{"formula": "amorphous InGaZnO4 of low density (4.75 g/cm³)", "case": "O atom (bonded to 2 In and 1 Ga; 3.85 Å from the defect) at two interstitial H from a split H2 (charge 0; as one H on metal and a hydroxyl; the metals nearest to either H are Zn at 1.9 Å, In at 1.9 Å, Ga at 2.4 Å, In at 2.5 Å and Zn at 3.2 Å)", "xc": "HSE06 on r2SCAN geometries", "remark": "such values missed their lab check; a learned potential made the glass", "C_Q(¹⁷O) [MHz]": 5.04}
{"formula": "amorphous In-Ga-Zn-O (In:Ga:Zn = 2:3:1)", "case": "O atom (bonded to 1 In, 2 Ga and 1 Zn; 3.09 Å from the defect) at interstitial H (charge -1; as H on metal; nearest metals Zn at 1.6 Å, Zn at 1.8 Å, In at 2.6 Å, Ga at 3.1 Å and Ga at 3.4 Å)", "xc": "LAK on r2SCAN geometries", "remark": "such values missed their lab check; a learned potential made the glass; usually not the lowest form at this charge; includes a lasting rearrangement of the glass", "C_Q(¹⁷O) [MHz]": 3.39}
{"formula": "amorphous In-Ga-Zn-O (In:Ga:Zn = 3:2:1)", "case": "O atom (bonded to 1 In, 1 Ga and 1 Zn; to 1 In, 1 Ga and 2 Zn without the defect; 3.30 Å from the defect) at an O vacancy with one H 2.4 Å away (charge -1; as H on metal; the missing O was bonded to 1 In, 1 Ga and 2 Zn; the metals nearest to the vacant site are In at 1.7 Å, In at 1.9 Å, Ga at 2.5 Å, In at 2.5 Å and In at 3.4 Å)", "xc": "LAK on r2SCAN geometries", "remark": "such values missed their lab check; a learned potential made the glass; it may ionize in a larger cell; metals trap two of the electrons, and in HSE06 such forms are almost never as stable as charge +1", "C_Q(¹⁷O) [MHz]": -3.76}
{"formula": "amorphous In-Ga-Zn-O (In:Ga:Zn = 1:3:6)", "case": "O atom (bonded to 2 Ga and 1 Zn; 2.99 Å from the defect) at an O vacancy (charge +2; the missing O was bonded to 1 Ga and 2 Zn; nearest metals Zn at 2.3 Å, Zn at 2.4 Å, Zn at 2.9 Å, Ga at 3.0 Å and Ga at 3.1 Å)", "xc": "DFT (r2SCAN)", "remark": "such values missed their lab check; a learned potential made the glass; includes a lasting rearrangement of the glass", "C_Q(¹⁷O) [MHz]": 4.68, "EFG asymmetry parameter η": 0.07}
{"formula": "amorphous Ga-Zn-O with Ga:Zn = 1:2", "case": "O atom (bonded to 2 Ga and 1 Zn; 3.36 Å from the defect) at an O vacancy (charge 0; the missing O was bonded to 1 Ga and 3 Zn; nearest metals Ga at 1.4 Å, Zn at 2.0 Å, Zn at 2.4 Å, Zn at 2.5 Å and Ga at 3.4 Å)", "xc": "HSE06 on r2SCAN geometries", "remark": "such values missed their lab check; a learned potential made the glass; includes a lasting rearrangement of the glass", "C_Q(¹⁷O) [MHz]": 4.83}
{"formula": "amorphous Ga-Zn-O with Ga:Zn = 2:1", "case": "O atom (bonded to 2 Ga and 3 Zn at 1.93 to 2.30 Å), melt-quench model no. 8, without defects", "xc": "LAK on r2SCAN geometries", "remark": "such values missed their lab check; a learned potential made the glass", "C_Q(¹⁷O) [MHz]": 1.89}
{"formula": "amorphous In-Ga-O with In:Ga = 1:2", "case": "O atom (bonded to 3 Ga; to 4 Ga without the defect; 2.73 Å from the defect) at an O vacancy holding two H (charge +2; as one H on metal and a hydroxyl; the missing O was bonded to 2 In and 1 Ga; nearest metals Ga at 1.9 Å, In at 2.3 Å, In at 2.4 Å, In at 3.4 Å and Ga at 3.5 Å)", "xc": "HSE06 on r2SCAN geometries", "remark": "such values missed their lab check; a learned potential made the glass; includes a lasting rearrangement of the glass", "C_Q(¹⁷O) [MHz]": 3.16}
{"formula": "amorphous In-Ga-Zn-O (In:Ga:Zn = 1:4:1)", "case": "O atom (bonded to 1 Ga and 2 Zn; 3.83 Å from the defect) at interstitial H (charge +1; as a hydroxyl; nearest metals Ga at 2.4 Å, Ga at 2.4 Å, Zn at 2.4 Å, Ga at 2.8 Å and Zn at 3.1 Å)", "xc": "HSE06 on r2SCAN geometries", "remark": "such values missed their lab check; a learned potential made the glass; the sign means little, as η is near 1", "C_Q(¹⁷O) [MHz]": 3.37}
{"formula": "amorphous Ga-Zn-O with Ga:Zn = 1:1", "case": "O atom (bonded to 3 Ga; 3.12 Å from the defect) at an O vacancy holding one H (charge -1; as H on metal; the missing O was bonded to 2 Ga and 1 Zn; nearest metals Zn at 1.7 Å, Ga at 1.9 Å, Zn at 2.5 Å, Zn at 3.0 Å and Ga at 3.1 Å)", "xc": "DFT (r2SCAN)", "remark": "such values missed their lab check; a learned potential made the glass; metals trap two of the electrons; includes a lasting rearrangement of the glass", "C_Q(¹⁷O) [MHz]": 4.74, "EFG asymmetry parameter η": 0.27}
{"formula": "amorphous In-Zn-O with In:Zn = 5:1", "case": "O atom (bonded to 4 In; 3.05 Å from the defect) at an O vacancy (charge 0; the missing O was bonded to 2 In and 1 Zn; nearest metals In at 1.2 Å, In at 2.1 Å, Zn at 2.2 Å, Zn at 3.1 Å and In at 3.4 Å)", "xc": "DFT (r2SCAN)", "remark": "such values missed their lab check; a learned potential made the glass", "C_Q(¹⁷O) [MHz]": 3.56, "EFG asymmetry parameter η": 0.37}
{"formula": "amorphous In-Ga-Zn oxide (In:Ga:Zn = 10:1:1)", "case": "O atom (bonded to 2 In and 1 Ga; 3.68 Å from the defect) at an O vacancy holding one H (charge -1; as H on metal; the missing O was bonded to 3 In and 1 Ga; nearest metals In at 1.8 Å, Ga at 1.9 Å, In at 2.4 Å, In at 2.8 Å and In at 3.4 Å)", "xc": "DFT (r2SCAN)", "remark": "such values missed their lab check; a learned potential made the glass; it may ionize in a larger cell; metals trap two of the electrons, and in HSE06 such forms are almost never as stable as charge +1", "C_Q(¹⁷O) [MHz]": 5.44, "EFG asymmetry parameter η": 0.36}
{"formula": "amorphous In-Ga-Zn-O (In:Ga:Zn = 1:2:1)", "case": "O atom (bonded to 2 Ga and 1 Zn; 3.71 Å from the defect) at interstitial H (charge +1; as a hydroxyl; nearest metals Ga at 2.3 Å, Ga at 2.6 Å, In at 2.7 Å, Ga at 2.8 Å and In at 3.0 Å)", "xc": "LAK on r2SCAN geometries", "remark": "such values missed their lab check; a learned potential made the glass", "C_Q(¹⁷O) [MHz]": 4.84}
{"formula": "amorphous Ga-Zn-O with Ga:Zn = 5:1", "case": "O atom (bonded to 3 Ga; 3.92 Å from the defect) at interstitial H (charge +1; as a hydroxyl; nearest metals Ga at 2.3 Å, Ga at 2.3 Å, Ga at 2.5 Å, Ga at 3.3 Å and Ga at 3.3 Å)", "xc": "DFT (r2SCAN)", "remark": "such values missed their lab check; a learned potential made the glass", "C_Q(¹⁷O) [MHz]": 4.52, "EFG asymmetry parameter η": 0.18}
{"formula": "amorphous In-Ga-Zn-O (In:Ga:Zn = 3:1:1)", "case": "O atom (bonded to 2 In and 1 Ga at 1.87 to 2.16 Å) (the higher in coupling of 2 such), melt-quench model no. 6, without defects", "xc": "r2SCAN with semicore states", "remark": "such values missed their lab check; a learned potential made the glass", "C_Q(¹⁷O) [MHz]": 5.22}
{"formula": "amorphous In-Ga-Zn-O (In:Ga:Zn = 2:1:3)", "case": "O atom (bonded to 3 In and 1 Zn at 2.10 to 2.26 Å), melt-quench model no. 5, without defects", "xc": "LAK on r2SCAN geometries", "remark": "such values missed their lab check; a learned potential made the glass", "C_Q(¹⁷O) [MHz]": 2.42}
{"formula": "amorphous In-Ga-O with In:Ga = 2:1", "case": "O atom (bonded to 1 In and 2 Ga; 2.76 Å from the defect) at an O vacancy (charge +2; the missing O was bonded to 1 In and 2 Ga; nearest metals Ga at 2.1 Å, Ga at 2.2 Å, In at 2.3 Å, Ga at 3.2 Å and In at 3.5 Å)", "xc": "DFT (r2SCAN)", "remark": "such values missed their lab check; a learned potential made the glass", "C_Q(¹⁷O) [MHz]": 6.18, "EFG asymmetry parameter η": 0.31}